VTiZrN (P-6m2, No. 187), -3% (0001) biaxial strain by WC → density of states within about 0.2 eV of the Fermi level 1.059 states/eV per atom
AlIn2N3 (P-3m1, No. 164), under 4 GPa by DFT (PBE) → lattice constant a 3.157 Å, lattice constant c 7.825 Å, density 7.345 g/cm³, mean distance to the nearest neighbour 2.207 Å, shortest distance from Al to its first shell of neighbours 2.125 Å, longest distance from Al to its first shell of neighbours 2.125 Å